Within PBEsol on HSE06 geometries, a W_Hf-V_O pair in monoclinic HfO2 (P2_1/c, monoclinic) (charge -2, spin 1, on the O site with 3 Hf at a mean 2.08 Å, about C1 symmetry, nucleus: Hf with 6 O at 2.06 to 2.38 Å and 1 W at 2.75 Å, 2.75 Å from the atom with the most spin) (remark: the ground state is unsure) is found to have a net spin on the atom (in its Voronoi cell) of 0.054 electrons.